Compound, System, Functional, Remark, Result
clean Cu(111) surface, "reaction [C6H5S]* + HfCl4 → Cl* + [C6H5S]HfCl3 at a full inhibitor layer of benzenethiol (bound by PhSH → C6H5S* + ½ H2; 5.4 per nm²), 1.48 nm² surface unit cell", optB88-vdW//r2SCAN+rVV10, "not checked against measurements; a higher saddle may lie on the way; an inhibitor lifts off the surface, over an unknown barrier; from a constrained structure, not a true saddle", ETS relative to the separated reactants 0.47 eV; Ea from the adsorbed state 0.96 eV
clean Ru(0001) surface, "reaction Ru(tmm)(CO)3 → C7H5O3Ru* + H* (by C-H scission; Ru(tmm)(CO)3 = tricarbonyl(trimethylenemethane)ruthenium) at a full inhibitor layer of 1,2,4-triazole (bound by triazole → C2H3N3*; 3.8 per nm²), less one molecule per cell,, 1.57 nm² surface unit cell", optB88-vdW//r2SCAN+rVV10, "not checked against measurements; the inhibitors move aside, over an unknown barrier; the top may be a constrained point on the way into the layer", "ETS relative to the separated reactants -0.65 eV; shift of the transition-state energy by the inhibitor, inhibited less uninhibited surface, each at its best site 2.08 eV"
methylated amorphous SiO2 with 2.8 × 10¹⁴ Si-CH3/cm² and 1.4 × 10¹⁴ OH/cm² (SiOCH model), "reaction C-H* + RuO4 → C-(RuO4·H)* at a full inhibitor layer of butylphosphonic acid (bound by BuPO3H2 + OH* → PC4H10O3* + H2O; 0.7 per nm²), 1.45 nm² surface unit cell", optB88-vdW//r2SCAN+rVV10, not checked against measurements; one patch of a glass that a learned potential made; the slab may have a lower form, "ETS relative to the separated reactants 0.79 eV; Ea from the adsorbed state 1.27 eV; shift of the transition-state energy by the inhibitor, inhibited less uninhibited surface, each at its best site 0.11 eV; energy of the adsorbed products relative to the separated reactants -0.81 eV"
bare TiN(100) surface, "reaction HfCl4 → HfCl4* (between the inhibitors) at a full inhibitor layer of acetylacetone (enol) (bound by Hacac → C5H7O2* + ½ H2; 3.4 per nm²), less one molecule per cell,, 1.78 nm² surface unit cell", r2SCAN+rVV10, not checked against measurements; the top may be a constrained point on the way into the layer, ETS relative to the separated reactants -1.12 eV
bare W(110), "reaction MoCl5 → MoCl4* + Cl* at a full inhibitor layer of acetylacetone (enol) (bound by Hacac → C5H7O2* + ½ H2; 2.7 per nm²), less one molecule per cell,, 1.48 nm² cell", rev-vdW-DF2//r2SCAN+rVV10, "not checked against measurements; from a constrained structure, not a true saddle; its electronic state is in doubt; other bonds change too", "ETS relative to the separated reactants -5.82 eV; Ea from the adsorbed state 0.32 eV; shift of the transition-state energy by the inhibitor, inhibited less uninhibited surface, each at its best site 0.32 eV"
amorphous Al2O3 with 7.2 OH per nm², "reaction [C2H3O2]* + Mo(PhEt)2 → [C2H3O2]Mo(PhEt)* + PhEt (Mo(PhEt)2 = bis(ethylbenzene)molybdenum) at a full inhibitor layer of acetic acid (bound by AcOH + OH* → C2H3O2* + H2O; 5.4 per nm²), less one molecule per cell,, 1.11 nm² cell", rev-vdW-DF2//r2SCAN+rVV10, not checked against measurements; a higher saddle may lie on the way; an unconfirmed saddle; one patch of a glass that a learned potential made; the reference layer relaxed to a lower form; the slab has a lower form, ETS relative to the separated reactants 0.92 eV; Ea from the adsorbed state 1.49 eV
a-Si3N4 slab terminated by NH2 (4.3 nm⁻²) and NH (4.3 nm⁻²), "reaction [C5HF6O2]* + Mo(CO)6 → [C5HF6O2]Mo(CO)5* + CO at a full inhibitor layer of hexafluoroacetylacetone (enol) (bound by Hhfac + NH2* → C5HO2F6* + NH3; 1.7 per nm²), 1.16 nm² surface unit cell", r2SCAN+rVV10, not checked against measurements; its edge-sharing tetrahedra may be unusually reactive; one patch of a glass that a learned potential made; the slab has a lower form, ETS relative to the separated reactants 1.11 eV; Ea from the adsorbed state 1.64 eV; energy of the adsorbed products relative to the separated reactants 0.63 eV; reaction energy from the separated reactants to the separated products 0.78 eV
OH-terminated amorphous HfO2 (6.7 OH nm⁻²), "reaction [C2H3O2]* + HfCp2Cl2 → Cl* + [C2H3O2]Hf(C5H5)2Cl* (HfCp2Cl2 = dichlorobis(cyclopentadienyl)hafnium) at a full inhibitor layer of acetic acid (bound by AcOH + OH* → C2H3O2* + H2O; 6.7 per nm²), 1.19 nm² surface unit cell", optB88-vdW//r2SCAN+rVV10, not checked against measurements; a higher saddle may lie on the way; an unconfirmed saddle; one patch of a glass that a learned potential made, ETS relative to the separated reactants 0.19 eV; Ea from the adsorbed state 1.33 eV